| formula | space group | case | functional | remark | overall reaction energy per atom removed [eV] |
|---|---|---|---|---|---|
| bulk AlF3 | R-3c | etch reaction AlF3(s) + 3 CF3COOH(g) → Al(CF3COO)3(g) + 3 HF(g) | RPBE//r2SCAN+rVV10 | only r2SCAN+rVV10 has a lab check's verdict | 2.29 |
| SnF4(001) | - | reaction Sn* + 4 F* + SiBr4(g) → Sn vacancy + SnF3Br(g) + SiFBr3(g) at a top Sn atom (originally bonded to 6 F), 1.65 nm² cell | r2SCAN+rVV10 | this method missed its lab check on which materials etch | 3.40 |
| β-ZrF₄(100) with one additional formula unit of ZrF₄ | - | reaction Zr* + 4 F* + 2 PEt3(g) → ZrF4(PEt3)2(g) at the added Zr atom (originally bonded to 6 F), 1.54 nm² surface cell | RPBE//r2SCAN+rVV10 | not checked against measurements | -0.81 |
| ScF3(100) at its fivefold site | - | reaction Sc* + 3 F* + 3 H2O(g) → Sc vacancy + Sc(OH)3(g) + 3 HF(g) at a top Sc atom (originally bonded to 5 F), 1.62 nm² cell | HSE06-D3(BJ)//r2SCAN+rVV10 | r2SCAN+rVV10 missed its lab check on which materials etch; includes a rearrangement of the surface; the vacancy's form may be peculiar to r2SCAN+rVV10 | 7.64 |
| fluorinated monoclinic HfO2(-111), with 18.3 F per nm² | - | reaction Hf* + 4 F* + Htfac(g) → Hf vacancy + HfF3(tfac)(g) + HF(g) (tfac = trifluoroacetylacetonate) at a top Hf atom (originally bonded to 6 F; already out on the surface, 6.3 Å from its lattice site), in a rebuilt form of the surface, 1.31 nm² cell | HSE06-D3(BJ)//r2SCAN+rVV10 | r2SCAN+rVV10 missed its lab check on which materials etch; the surface has many rebuilt forms, and lower ones may exist; the surface is metastable, as it has a lower form | 2.28 |
| HfF₄(1̄11) slab | - | reaction Hf* + 4 F* + 2 SiH4(g) → Hf vacancy + HfH2F2(g) + 2 SiH3F(g) at a top Hf atom (originally bonded to 6 F), 1.78 nm² surface cell | HSE06-D3(BJ)//r2SCAN+rVV10 | r2SCAN+rVV10 missed its lab check on which materials etch | 4.90 |
| CrF₃ bulk phase | R-3c | etch reaction CrF3(s) + H(Me2amd)(g) → CrF2(Me2amd)(g) + HF(g) (Me2amd = N,N'-dimethylacetamidinate) | rev-vdW-DF2//r2SCAN+rVV10 | only r2SCAN+rVV10 has a lab check's verdict | 2.51 |
| La₂O₃ bulk phase | P-3m1 | etch reaction 1/2 La2O3(s) + 3 HCl(g) + 2 NH3(g) → LaCl3(NH3)2(g) + 1.5 H2O(g) | ωB97M-V//r2SCAN+rVV10 | only r2SCAN+rVV10 has a lab check's verdict | -1.70 |